With r2SCAN, we obtain for LaNi2P4 in I4/mmm a La 5d orbital occupancy per atom of 2.0, a DOS-weighted average of E − E_F over occupied La 5d states of -3.94 eV, a La 4f orbital occupancy per atom of 0.3, a DOS-weighted average of E − E_F over occupied La 4f states of -1.72 eV, a Ni 3d orbital occupancy per atom of 8.9 and a DOS-weighted average of E − E_F over occupied Ni 3d states of -2.79 eV. With r2SCAN, we obtain for YPdIn5 in P4/mmm an In 5p orbital occupancy per atom of 2.0 and a DOS-weighted average of E − E_F over occupied In 5p states of -3.44 eV. With r2SCAN, we obtain for Sr2PdAl3 in P63/mmc a Pd 4d orbital occupancy per atom of 9.4, a DOS-weighted average of E − E_F over occupied Pd 4d states of -3.33 eV, an Al 3p orbital occupancy per atom of 2.6 and a DOS-weighted average of E − E_F over occupied Al 3p states of -2.34 eV. With r²SCAN+U, we obtain for Ca2NpVO6 in P21/c a Np 6d orbital occupancy per atom of 1.7, an occupied Np 6d band center relative to the valence band maximum of -4.93 eV, a Np 5f orbital occupancy per atom of 3.7, an occupied Np 5f band center relative to the valence band maximum of -2.33 eV, a V 3d orbital occupancy per atom of 3.1 and an occupied V 3d band center relative to the valence band maximum of -2.49 eV.